Task: estimate the PBEsol result for WRu2Co (space group P4/mmm, tetragonal) (in the unit cell of TaRu2Co).
Answer: bulk resistivity × MFP, directional mean 7.351 10⁻¹⁶ Ω m², basal-plane ρλ 6.888 10⁻¹⁶ Ω m² and (ρλ)_c 8.494 10⁻¹⁶ Ω m²

Q: What does PBEsol give for CoNiCu2 (space group P4mm, tetragonal)?
A: The bulk resistivity × MFP, directional mean is 8.347 10⁻¹⁶ Ω m², the basal-plane ρλ is 7.463 10⁻¹⁶ Ω m² and the (ρλ)_c is 10.94 10⁻¹⁶ Ω m².

Task: estimate the PBE result for Ti2Ag (space group P63/mmc).
Answer: bulk resistivity × MFP, directional mean 11.64 10⁻¹⁶ Ω m², basal-plane ρλ 20.13 10⁻¹⁶ Ω m² and (ρλ)_c 6.315 10⁻¹⁶ Ω m²

Task: estimate the PBEsol result for ThCr2Si2-type LaCo2P2 (space group I4/mmm, tetragonal).
Answer: bulk resistivity × MFP, directional mean 12.70 10⁻¹⁶ Ω m², basal-plane ρλ 12.52 10⁻¹⁶ Ω m² and (ρλ)_c 13.07 10⁻¹⁶ Ω m²

Q: What does PBEsol give for NbSiC2 (space group P3m1)?
A: The bulk resistivity × MFP, directional mean is 10.22 10⁻¹⁶ Ω m², the basal-plane ρλ is 12.12 10⁻¹⁶ Ω m², the (ρλ)_c is 7.776 10⁻¹⁶ Ω m², the Hill-averaged Poisson ratio is 0.308, the longitudinal sound speed in the polycrystalline material is 7.994 km s⁻¹ and the shear sound speed (polycrystalline) is 4.207 km s⁻¹.

Q: What does PBE give for AuHg (space group P63/mmc)?
A: The bulk resistivity × MFP, directional mean is 15.79 10⁻¹⁶ Ω m², the basal-plane ρλ is 14.43 10⁻¹⁶ Ω m², the (ρλ)_c is 19.44 10⁻¹⁶ Ω m² and the Hill-averaged Poisson ratio is 0.421.

Q: What does PBEsol give for RuCu2Al (space group Fm-3m, cubic)?
A: The bulk resistivity × MFP, directional mean is 9.714 10⁻¹⁶ Ω m².

Measurements on MoC (phase not stated) find a Poisson's ratio of 0.2038 (298 K, sample density 7.60 g/cm3, not fully dense).
Q: What does PBEsol give for gamma-molybdenum monocarbide (space group P-6m2, hexagonal)?
A: The bulk resistivity × MFP, directional mean is 16.14 10⁻¹⁶ Ω m², the basal-plane ρλ is 15.20 10⁻¹⁶ Ω m², the (ρλ)_c is 18.41 10⁻¹⁶ Ω m², the Hill-averaged Poisson ratio is 0.218, the longitudinal sound speed in the polycrystalline material is 9.027 km s⁻¹ and the shear sound speed (polycrystalline) is 5.418 km s⁻¹.

Q: What does PBE give for CoTi2Al (space group R3m, rhombohedral) (in the unit cell of CoCu2Al)?
A: The bulk resistivity × MFP, directional mean is 12.09 10⁻¹⁶ Ω m², the basal-plane ρλ is 10.01 10⁻¹⁶ Ω m² and the (ρλ)_c is 20.70 10⁻¹⁶ Ω m².

Q: What does PBE give for L12 TiPd3 (space group Pm-3m, cubic) (in the unit cell of TiZn3)?
A: The bulk resistivity × MFP, directional mean is 31.78 10⁻¹⁶ Ω m², the Hill-averaged Poisson ratio is 0.287, the longitudinal sound speed in the polycrystalline material is 5.442 km s⁻¹, the shear sound speed (polycrystalline) is 2.972 km s⁻¹ and the Debye characteristic temperature from elastic data is 399.3 K.

Q: What does PBEsol give for FeIr2Ni (space group P-6m2, hexagonal)?
A: The bulk resistivity × MFP, directional mean is 6.446 10⁻¹⁶ Ω m², the basal-plane ρλ is 6.008 10⁻¹⁶ Ω m² and the (ρλ)_c is 7.546 10⁻¹⁶ Ω m².

Task: estimate the PBEsol result for MnPtNi (space group P3m1, trigonal) (remark: not the ground state).
Answer: bulk resistivity × MFP, directional mean 6.609 10⁻¹⁶ Ω m², basal-plane ρλ 5.797 10⁻¹⁶ Ω m² and (ρλ)_c 9.183 10⁻¹⁶ Ω m²